First-principles data

RPBE at r2SCAN's lattice predicts that a N atom occupying an O lattice site next to an O-site vacancy in cuprite dicopper oxide (charge 0, Cs but nearly C2v symmetry, local vibrational mode: the 2nd highest of 3) (remark: its lab check passed, but had no case like this) has a harmonic vibrational frequency of 700 1/cm.

PBEsol + harmonic transition-state theory on rescaled r2SCAN geometries and vibrations predicts that migration of the P interstitial in titanium disilicide (Cmcm) (in its stable configuration P displaces Si and occupies its site, along [001], where diffusion is fastest) (remark: not checked against measurements; the lowest interstitial has a host atom off its site, which may take a high barrier to reach; in the undisturbed crystal it would dissolve less, bind to vacancies more strongly and perhaps move faster; one saddle of the network is mostly a move of host atoms, with an assumed prefactor; a lower path may have been missed; most of the impurity would be trapped at vacancies, so a measured diffusivity would be lower; reaching this path from the most stable site may cost more) has a log10 diffusivity (m²/s, T = 100 °C) of -17.6, a log10 diffusivity (m²/s, T = 400 °C) of -13.1, a log10 diffusivity (m²/s, T = 800 °C) of -11.0, a diffusion activation energy Q (from the slope of the Arrhenius plot at 400 °C) of 0.75 eV and a base-10 logarithm of the Arrhenius prefactor for diffusion in m²/s at 400 °C of -7.4.

HSE06 on r2SCAN geometries gives an In atom (neighbours O at 2.12, 2.14, 2.15 and 2.23 Å; H at 1.80 Å; nearest metal In at 3.24 Å; 1.8 Å from the defect) at an O vacancy holding two H (charge 0; as two H on metals; the missing O was bonded to 2 In and 2 Ga; nearest metals Ga at 2.2 Å, Ga at 2.2 Å, In at 2.3 Å, In at 2.8 Å and In at 3.4 Å) in amorphous In-Ga oxide (In:Ga = 1:1) (remark: such values missed their lab check, which had only other elements; a learned potential made the glass) a C_Q(¹¹⁵In) of 280 MHz and a η (EFG) of 0.80.

PBEsol ΔSCF on r2SCAN+rVV10 geometries predicts that an N atom (in C9H24HfN3; bonded to 2 C and Hf, and to Al of the surface; one of 2 alike) of the adsorbed product of the step O-H* + Hf(NEtMe)4 → O-Hf(NEtMe)3* + HNEtMe on chlorinated alpha-Al₂O₃ (0001) with 5.1 terminal Cl per nm² plus 5.1 bridging OH per nm² (areal coverage of 0.73 per square nanometer) (remark: its lab check passed, but had no case like this; the product may have lower forms) has a BE(N 1s) relative to E_vac of the surface prior to adsorption (single-line experimental calibration) of 405.31 eV.

DFT (PBEsol) gives a single Pt adatom on Pt(111) under 1.5% of biaxial tension a nearest-neighbor Pt distance at the saddle point of the minimum-barrier hop of 2.48 angstrom, a perpendicular height at the transition state for the most favourable hop, referenced to the clean surface's highest atom of 1.82 angstrom, a Bader charge in the transition state (TS) of the easiest hop of -0.04 e and an absolute Hirshfeld spin moment of the adatom at the saddle point of the easiest hop of 0.00 μ_B.

a collision-limit estimate on PBE0-D3(BJ) gives the gas-phase reaction LaCp2I → LaCp2 + I (remark: not checked against measurements) an upper-limit estimate of log10(k_∞ / s⁻¹) at T = 200 °C of -26.1, an upper-limit estimate of log10(k_∞ / s⁻¹) at T = 300 °C of -18.6 and an upper-limit estimate of log10(k_∞ / s⁻¹) at T = 400 °C of -13.3.

HSE06 hybrid DFT gives a Co atom occupying a Hf lattice site in hafnium zirconate (Pc) (polar orthorhombic phase, Hf and Zr in alternate (001) planes, charge 0, spin 5/2, about C1 symmetry, nucleus: O with 1 Co at 1.96 Å and 2 Zr at 2.05 to 2.17 Å, 1.96 Å from the atom with the most spin) (remark: a lower, rearranged state exists) a ¹⁷O A_iso of -13.7 MHz, a ¹⁷O dipolar hyperfine coupling T (A∥ = a_iso + 2T) of -4.22 MHz, a ¹⁷O quadrupolar coupling constant C_Q of -2.95 MHz, a quadrupole asymmetry parameter of 0.48, a net spin within the atom's Voronoi cell of 0.193 electrons and a s-projected spin magnetization within the atom's PAW sphere of 0.009 electrons.

r2SCAN meta-GGA gives a Zn atom (bonded to 4 O; 3.92 Å from the defect) at interstitial H (charge -1; as H on metal; nearest metals In at 1.9 Å, In at 2.0 Å, In at 3.0 Å, Zn at 3.5 Å and Zn at 3.6 Å) in In-Ga-Zn oxide (amorphous, 2:1:3 metal atomic ratio) (remark: such values missed their lab check; a learned potential made the glass; usually not the lowest form at this charge; includes a lasting rearrangement of the glass) a ⁶⁷Zn NMR quadrupolar coupling parameter C_Q of 20.2 MHz and a η (EFG) of 0.47.